DFT results

C dangling bond (backed by three Si, a C adatom over a second-layer C) with added H near the interface of nitrided SiO2 on the polar faces of 4H-SiC, depth 0.4 Å in the nitrided amorphous SiO2 from interface 1 with the Si-face (0001) 4H-SiC; r2SCAN (remark: one site in one model; shallow levels aren't counted; a lower structure may be missing); energetically favored charge state across the whole 4H-SiC bandgap: 0.00 e